Calculated properties

stepped silicon (001)-(2×1) surface, rebonded SB edge structure, all other surface sites capped by H, reaction GeH3CH3(g) → GeH2CH3* + H* (dissociative adsorption) at two neighbouring rebonded atoms at a step's foot (bare Si and bare Si), 4.73 nm² surface cell; transition-state theory on HSE06-D3(BJ)//r2SCAN+rVV10 (remark: r2SCAN+rVV10 missed its lab check on barriers); log rate (base 10, s⁻¹ per free site) with the gas at 1 Torr as the initial state, at 400 °C: 4.4; log rate (base 10, s⁻¹ per free site) with the gas at 1 Torr as the initial state, at 600 °C: 3.9; log rate (base 10, s⁻¹ per free site) with the gas at 1 Torr as the initial state, at 800 °C: 3.6; log rate (base 10, s⁻¹ per free site) with the gas at 1 Torr as the initial state, at 1000 °C: 3.4; log10 of the surface reaction rate constant in s⁻¹, starting from the adsorbed state, at 400 °C: 11.4; log10 of the surface reaction rate constant in s⁻¹, starting from the adsorbed state, at 600 °C: 11.6
amorphous Si$_3$N$_4$ surface with 4.3 NH$_2$ nm⁻² and 4.3 NH nm⁻², reaction Mo(CO)6 → Mo(CO)5* + CO at a full inhibitor layer of pivalic acid (bound by tBuCOOH + NH2* → C5H9O2* + NH3; 3.4 per nm²), less one molecule per cell,, 10 Pa gas pressure, 1.16 nm² cell; transition-state theory on optB88-vdW//r2SCAN+rVV10 (remark: not checked against measurements; its edge-sharing tetrahedra may be unusually reactive; one patch of a glass that a learned potential made; the slab has a lower form; with estimated vibrations); log10 of the net rate per site in s⁻¹ at 150 °C, ignoring competing reactions: -12.4; log10 of the net rate per site in s⁻¹ at 250 °C, ignoring competing reactions: -10.1; log10 of the net rate per site in s⁻¹ at 350 °C, ignoring competing reactions: -8.5
CHNH(a) → CNH(a) + H(a) on the Mo(110) facet; optB88-vdW//rev-vdW-DF2 (remark: the same calculation in rev-vdW-DF2 missed its lab check); energy barrier for the surface reaction from the adsorbed initial state: 1.16 eV
Cs1 O6 Te2 (space group Fd$\bar{3}$m), at the r2SCAN equilibrium geometry; r2SCAN + Boltzmann transport with a constant mean free path (remark: not checked against measurements; its Fermi surface is small, so slight doping could change this greatly); relative resistivity change in a transverse magnetic field (orbital effect, averaged over three axes, B times mean free path of 100 T nm): 8.9 %; relative resistivity change in a transverse magnetic field (orbital effect, averaged over three axes, B times mean free path of 1000 T nm): 300 %; three-axis-averaged longitudinal orbital magnetoresistance at Bλ = 100 T·nm: 1.1 %; three-axis-averaged longitudinal orbital magnetoresistance at Bλ = 1000 T·nm: 11 %